Simulation summary

We ran PBEsol on Sr$_2$CaAl (space group P4mm, #99) and found that its min. optical phonon freq. at Γ (imag. as negative) is 59.92 cm⁻¹.
We ran PBEsol on CaMgAgEu (space group F-43m) (remark: not the ground state) and found that its min. optical phonon freq. at Γ (imag. as negative) is 62.87 cm⁻¹.
We ran MACE-MPA-0 (machine-learned potential) on CuInAu2Sn2 (space group R3m) and found that its min. optical phonon freq. at Γ (imag. as negative) is 21.07 cm⁻¹.
We ran r²SCAN on HfVSi2O7 (space group C2) (at 1.5 GPa) and found that its min. optical phonon freq. at Γ (imag. as negative) is 139.2 cm⁻¹.
We ran PET-OMat-S (machine-learned potential) on VZn7 (space group Fm-3m) and found that its min. optical phonon freq. at Γ (imag. as negative) is 20.62 cm⁻¹.
When HfNb5 (space group Cmmm) (on the lattice of TaNb5) is calculated with PBEsol, the min. optical phonon freq. at Γ (imag. as negative) is 98.66 cm⁻¹.
We ran HSE06 on Li2SiS3 (space group Cc) and found that its min. optical phonon freq. at Γ (imag. as negative) is 99.84 cm⁻¹.
We ran SevenNet-0 (machine-learned potential) on Ca2AlF8 (space group C2/m) (+4.5% shear strain between [100] and [010]) and found that its min. optical phonon freq. at Γ (imag. as negative) is 73.13 cm⁻¹.
When MgScSn$_2$ (space group P4/mmm, #123) is calculated with HISS, the min. optical phonon freq. at Γ (imag. as negative) is 100.2 cm⁻¹.
We ran PBEsol on MgZnCdO$_3$ (space group P1, #1) and found that its min. optical phonon freq. at Γ (imag. as negative) is 68.92 cm⁻¹.
When ZrTi$_2$AlB (space group P4/mmm, #123) is calculated with PBEsol, the min. optical phonon freq. at Γ (imag. as negative) is 172.1 cm⁻¹.
We ran r²SCAN on Au$_4$AgSn$_3$ (space group Pmm2, #25) (uniaxially strained by -2% along [001]) and found that its min. optical phonon freq. at Γ (imag. as negative) is 28.03 cm⁻¹.
We ran r²SCAN on Zr$_6$Ti$_4$MgAg (space group I4/mmm, #139) and found that its min. optical phonon freq. at Γ (imag. as negative) is 68.29 cm⁻¹.
When spinel germanium(IV) nitride (uniaxially strained by -1% along [001]) is calculated with Hartree-Fock, the min. optical phonon freq. at Γ (imag. as negative) is 163.9 cm⁻¹.
We ran PET-OMat-S+D3(BJ) (machine-learned potential) on POF (space group P21) and found that its min. optical phonon freq. at Γ (imag. as negative) is 61.19 cm⁻¹.
When CdAlNO (space group Pmc21) (on the lattice of ZnAlNO) is calculated with PBEsol, the min. optical phonon freq. at Γ (imag. as negative) is 68.90 cm⁻¹, the mean clamped-ion dielectric constant is 4.936 and the n$_{avg}$ (long-wavelength limit, mean over directions) is 2.222.